NaScZn₄As₄ in P2/m; DFT-r2SCAN (remark: without LO-TO splitting); ω_max(Γ) 231 cm-1
Al₃PAsSb in P3m1, under an applied pressure of 2 GPa; DFT-PBE; frequency of the lowest Γ-point optical mode (negative values denote imaginary frequencies) 52.60 cm-1
ordered Si₀.₅Ge₀.₅ in P2₁/m, -2% biaxial strain parallel to (001); DFT-PBE (remark: doubtful: the gap is so narrow that the bands may be inverted); electron effective mass 0.29 m_e
TiSSe, two-dimensional (2D) nanosheet; DFT-r2SCAN; electron work function 5.58 eV
Os₄Cd₃Si₃ in C2/m; revTPSS (remark: doubtful: it includes the strain energy of another functional's geometry); formation enthalpy 0.02 eV/atom
wurtzite MgTe; optB88-vdW; theoretical band gap 2.48 eV [observed: band gap = 3.49 eV (β, wurtzite, direct)]
fluorite-type CoSi2 in Fm-3m; DFT-PBE (remark: without LO-TO splitting); ω_max(Γ) 332 cm-1
ZrTiN2 in P-6m2, -1.5% biaxial strain in the (0001) plane; DFT (LDA); D(E) averaged from about 0.2 eV below to about 0.2 eV above E_F 0.284 states/eV per atom; E_strain 9.616 meV/atom; average in-plane normal stress (+ tensile, − compressive) -9.973 GPa
CsCl-type MnAu, +1.5% biaxial strain parallel to (111); DFT-r2SCAN; D(E) averaged from about 0.4 eV below to about 0.4 eV above E_F 0.431 states/eV per atom; maximum atom-resolved spin moment 4.214 Bohr magnetons [observed: unstrained MnAu (phase not stated): ordered moment = 4.6 μB (for Mn, neutron diffraction)]
wurtzite CdSe in P63mc, +1.2% biaxial strain in the (0001) plane; DFT-PBE; relative change in the (0001) interplanar spacing -1.002 %
Mg2C2O3Se3 in C2; DFT-PBE; shear modulus (VRH average) 7.32 GPa; modulus of elasticity (Hill average) 20.34 GPa; Poisson's ratio from the Hill-averaged bulk and shear moduli 0.389; polycrystalline P-wave velocity 3.734 km/s; aggregate shear-wave velocity V_S 1.593 km/s
ordered Ga₀.₅Al₀.₅P in P3m1, under an applied pressure of 1 GPa; DFT-PBEsol; mean atomic volume 20.0 Å3/atom
SrTaNb₂O₆ in Amm2; DFT (LDA); mean atomic volume 12.2 Å3/atom
ordered WTe₀.₇₅S₁.₂₅, two-dimensional (2D) nanosheet, under an in-plane biaxial strain of +1.5%; SCAN (remark: doubtful); electron work function 5.28 eV
Fe₃NiO₄ in Pmmm, +1% biaxial strain parallel to (001); PET-OMat-S (machine-learned potential); mean atomic volume 10.4 Å3/atom
W₂MoSi₆ in C222, +1% biaxial strain parallel to (001); DFT (LDA) (remark: doubtful: it includes the strain energy of another functional's geometry); E_strain 7.043 meV/atom